First-principles data

Task: estimate the HSE06 result for S-site N in ordered GeSe0.25S0.75 (space group P-1) (chemically ordered alloy, 2i site, 3 Ge neighbors, mean bond length 2.44 Å) (remark: this charge state isn't settled).
Answer: distance between N and its nearest neighbor Ge in the +1 charge state 1.91 Å and off-centre displacement of the N atom at charge +1 0.55 Å